Calculated properties

PET-OMat-S (machine-learned potential) run on intermetallic Ag5Cu2 (space group I4/mmm), Au-on-Ag substitution (AuAg) (site 3 of 3), 1-in-25 replacement finished: energy of substitution = -0.23 eV
rev-vdW-DF2 run on MoW2ZrSe7S (space group Pm) finished: density of states within about 0.4 eV of the Fermi energy = 0.331 states/eV per atom, ΔE_mix vs. Pmm2 ZrW2MoS8 and Pmm2 ZrW2MoSe8 = 7.543 meV atom⁻¹
r2SCAN meta-GGA run on calcium nickel germanide (CaNi4Ge6) (space group I-42m), (100)-oriented surface, slab thickness = 9.4 Å finished: mean nearest-neighbour (NN) spacing = 2.374 Å, geometric slab thickness excluding atomic radii = 8.654 Å, minimum interatomic distance = 2.277 Å
HSEsol run on quadruple perovskite Mn7BiO12 (space group Cm), neutral O vacancy defect (VO) (site 4 of 8), 40 atoms per supercell finished: net magnetic moment of the simulation cell (spin only) = 57.96 μ_B, largest local magnetic moment (spin contribution) = 4.144 μ_B
r2SCAN meta-GGA run on intermetallic Sc2Pt9Bi (space group P4/mmm), Co-on-Pt substitution (CoPt) (site 3 of 4), 1-in-18 replacement finished: density of states within about 0.4 eV of the Fermi energy = 0.429 states/eV per atom, spin polarisation near the Fermi level = -11.07 %, net magnetic moment of the simulation cell (spin only) = 2.618 μ_B, largest local magnetic moment (spin contribution) = 2.079 μ_B
r2SCAN meta-GGA run on nickel zirconium germanide (Ni2ZrGe2) (space group P4/nmm) finished: ΔEf = -0.57 eV per atom
HSE12s run on intermetallic Mg2LaY2(001) surface (space group Cmcm), slab thickness = 5.5 Å finished: WF = 3.32 eV
r2SCAN meta-GGA run on orthorhombic FeLuO3(100) surface (space group Pnma), slab thickness = 8.3 Å finished: largest local magnetic moment (spin contribution) = 4.048 μ_B
MS-PBEl run on strontium palladium zinc germanide (SrPdZnGe2) (space group I-4m2), neutral interstitial He (He_i), 25 atoms per supercell finished: density of states within about 0.4 eV of the Fermi energy = 0.321 states/eV per atom
AM05 run on Sc2Zn2Al (space group P4/mbm), (100) surface, 13.4 Å film (remark: doubtful: it includes the strain energy of another functional's geometry) finished: γ_surf = 1.74 J/m2
HSE06+D3 run on Pt2HfS3Se3 (space group Cm), two-dimensional structure, layer number N = 1 finished: mean nearest-neighbour (NN) spacing = 2.444 Å, geometric thickness (center to center of the outermost atoms) = 3.270 Å, unit cell dimension a = 3.620 Å, b = 18.13 Å
LAK run on SnWMoS6, neutral Sn-on-S antisite (next to 2 Mo and 1 W) in a sheet, 27-atom cell (remark: doubtful) finished: WF = 5.21 eV
r2SCAN meta-GGA run on intermetallic ScCu9In2 (space group C2/m), neutral Cu vacancy defect (VCu) (site 3 of 3), 36 atoms per supercell finished: mean radial displacement of the defect's first coordination shell (positive outward) = -0.047 Å, largest displacement of a host atom = 0.103 Å
DFT-LDA run on intermetallic ZrAuIn (space group P63mc) (remark: doubtful: it includes the strain energy of another functional's geometry) finished: ΔEf = -0.51 eV per atom
r2SCAN meta-GGA run on K2PbZrTe4 (space group P2/m), neutral Pb-on-Te antisite (next to 3 K, 1 Pb and 2 Zr), 32-atom cell, from the pure elements finished: E_form = 2.84 eV
BEEF-vdW run on intermetallic V5Ru2(100) surface (space group C2/m), slab thickness = 13.9 Å finished: WF = 4.11 eV
PET-OMAD-S (machine-learned potential) run on Y8Sb3Te4 (space group C2/m), Bi substituting for Sb (site 1 of 2), 1 in 6 finished: energy of substitution = 0.61 eV
r2SCAN+D3(BJ)-ATM run on SnHgAg2SSe3 (space group Cm), In-on-Hg substitution (InHg), 1-in-4 replacement finished: energy of substitution = -0.55 eV
WC run on BaPd2SnSb (space group P21/m), (010) surface, 4.7 Å film finished: density of states within about 0.2 eV of the Fermi energy = 0.812 states/eV per atom
r2SCAN+SOC run on intermetallic Au6Cu3Ga2 (space group P-1), neutral antisite Au on the Ga sublattice (AuGa), pure-element reservoirs, 33-atom supercell (remark: doubtful: it includes the strain energy of another functional's geometry) finished: E_form = 0.33 eV
HSE06 hybrid DFT run on calcium cobalt platinum silicide (Ca2CoPt3Si4) (space group P-4m2), neutral Si vacancy defect (VSi) (site 1 of 3), pure-element reservoirs, 30-atom supercell (remark: doubtful: it includes the strain energy of another functional's geometry) finished: E_form = 1.17 eV
r2SCAN meta-GGA run on Li2SrSe2 (space group P-3m1), neutral Sr vacancy, 30-atom cell (remark: doubtful: the moment doesn't fit the electron count, so bands are partly filled on this k-mesh) finished: calculated largest Eg near the Fermi energy = 3.199 eV, calculated energy of the lowest unoccupied state relative to the highest occupied state = 0.000 eV
r2SCAN+D3(BJ) run on intermetallic Sr8PtBi5 (space group I-4), neutral Bi vacancy defect (VBi) (site 2 of 2), 28 atoms per supercell finished: density of states within about 0.4 eV of the Fermi energy = 0.170 states/eV per atom
PBEsol+DMFT run on Cu3NiTe2Se2 (space group Cmm2) finished: max. long-lived d moment (PM state) = 0.174 μ_B, largest instantaneous d-shell moment m_inst = 1.082 μ_B, QP mass enhancement = 1.209
PET-OMat-S (machine-learned potential) run on Cu2PtY3CdMg2 (space group Amm2) finished: cell volume per atom = 21.5 Å³/atom
rVV10 run on ordered Zr0.6Ti0.4S2 (space group C2/m), two-dimensional structure, 2L finished: directionally averaged hole effective mass (harmonic mean) = 0.241 m₀
HSE06 hybrid DFT run on RhCo2Ni (space group P4mm), (110) surface, 3.6 Å film finished: calculated energy band gap = 0.00 eV
GW (G0W0 from HSE06) run on BiSbSi2O7 (space group C2) finished: calculated energy band gap = 4.14 eV
SCAN+rVV10 run on Li2WF6 (space group P-31m), neutral O interstitial, 27-atom cell finished: density of states within about 0.4 eV of the Fermi energy = 0.557 states/eV per atom
HLE16 run on GeO2 (space group I-4), N-on-O substitution (NO) (site 2 of 2), 1-in-24 replacement finished: net magnetic moment of the simulation cell (spin only) = 0.996 μ_B, largest local magnetic moment (spin contribution) = 0.754 μ_B
HSE12s run on strontium titanium palladium arsenide (Sr2TiPd3As4) (space group P-4m2) finished: density of states within about 0.4 eV of the Fermi energy = 0.312 states/eV per atom
DFT (PBEsol) run on zinc aluminum selenide (ZnAl2Se4) (space group I-42m), (101)-oriented surface, slab thickness = 14.6 Å finished: γ_surf = 0.60 J/m2